DFT results

formula; space group; method; result
Cs₂F₁₂NbV₃; R3̄m; r2SCAN+U; "closest Nb–F contact distance 2.03 angstrom; closest V–F contact distance 2.03 angstrom; closest Cs–F contact distance 3.13 angstrom"
Gd2MgSe4; Fd-3m; r2SCAN+rVV10; "closest Mg–Se contact distance 2.60 angstrom; closest Gd–Se contact distance 2.88 angstrom"
CuFe₃Zr₈; C222; r²SCAN; "closest Fe–Cu contact distance 2.64 angstrom; first-neighbor distance r(Fe–Fe) 2.64 angstrom; closest Zr–Fe contact distance 2.77 angstrom; closest Zr–Cu contact distance 2.79 angstrom"
AgCa₂Ir₃Sn₄; P4̄m2; r²SCAN; "closest Ir–Sn contact distance 2.59 angstrom; closest Ag–Sn contact distance 2.69 angstrom; closest Ca–Ir contact distance 3.41 angstrom"
Mg8CoSn2; C2/m; r²SCAN; "closest Mg–Co contact distance 2.57 angstrom; closest Mg–Sn contact distance 2.99 angstrom; first-neighbor distance r(Mg–Mg) 3.01 angstrom"
AlIrMnNb; F4̄3m; r²SCAN; "closest Mn–Al contact distance 2.64 angstrom; closest Nb–Ir contact distance 2.64 angstrom; closest Nb–Mn contact distance 2.64 angstrom"
NaLiPaSe3; P21/m; r2SCAN+rVV10; "closest Li–Se contact distance 2.69 angstrom; closest Pa–Se contact distance 2.73 angstrom; closest Na–Se contact distance 2.91 angstrom"
Au₅Si₂Te₇; C2; r2SCAN+rVV10; "closest Si–Te contact distance 2.54 angstrom; closest Au–Te contact distance 2.67 angstrom"
I₆Rb₂U; P2₁/c; r2SCAN+U; "closest U–I contact distance 3.01 angstrom; closest Rb–I contact distance 3.71 angstrom"
Br₆NaU; C2/c; r2SCAN+rVV10; "closest U–Br contact distance 2.69 angstrom; closest Na–Br contact distance 2.89 angstrom"
MnPd₂; Pnma; r²SCAN; closest Mn–Pd contact distance 2.67 angstrom
La₃Ni₂O₈Ra; Amm2; r2SCAN+U; "closest Ni–O contact distance 1.90 angstrom; closest La–O contact distance 2.33 angstrom; closest Ra–O contact distance 2.59 angstrom"
Ag3GeO4; P-43n; r²SCAN; "closest Ge–O contact distance 1.77 angstrom; closest Ag–O contact distance 2.29 angstrom"
Na2GeOSe2; Cmc21; r²SCAN; "closest Ge–O contact distance 1.83 angstrom; closest Ge–Se contact distance 2.29 angstrom; closest Na–O contact distance 2.49 angstrom"
Ni2Pt3Au; P4/mmm; r²SCAN; "closest Ni–Pt contact distance 2.58 angstrom; first-neighbor distance r(Au–Au) 2.76 angstrom"
C12H8F2N2O2; P-1; r2SCAN+rVV10; "closest H–O contact distance 1.01 angstrom; closest H–N contact distance 1.02 angstrom; closest C–H contact distance 1.08 angstrom; closest C–O contact distance 1.24 angstrom; closest C–N contact distance 1.33 angstrom; closest C–F contact distance 1.35 angstrom"
F₈FrTc; P4/nmm; r²SCAN; "closest Tc–F contact distance 1.89 angstrom; closest Fr–F contact distance 3.23 angstrom"
Ca₃Ga₅; Cmcm; r²SCAN; "first-neighbor distance r(Ga–Ga) 2.62 angstrom; closest Ca–Ga contact distance 3.09 angstrom"
Sc2MgSb2; P4/mbm; r²SCAN; "closest Sc–Sb contact distance 2.91 angstrom; closest Mg–Sb contact distance 2.95 angstrom"
ThCr2Si2-type Co₂LaSi₂; -; r²SCAN; "closest Co–Si contact distance 2.28 angstrom; closest La–Si contact distance 3.18 angstrom"
Pd₄Sb₃Sr₂; Cmce; r²SCAN; "closest Pd–Sb contact distance 2.74 angstrom; closest Sr–Pd contact distance 3.06 angstrom"
LiNpRh₂; P4/mmm; r²SCAN; "closest Li–Rh contact distance 2.79 angstrom; closest Np–Rh contact distance 2.79 angstrom"
BiCu2GaSe4; I-42m; r2SCAN+rVV10; "closest Cu–Se contact distance 2.42 angstrom; closest Ga–Se contact distance 2.42 angstrom; closest Bi–Se contact distance 2.83 angstrom"
La2Pd5; Cccm; r²SCAN; "first-neighbor distance r(Pd–Pd) 2.79 angstrom; closest La–Pd contact distance 2.97 angstrom"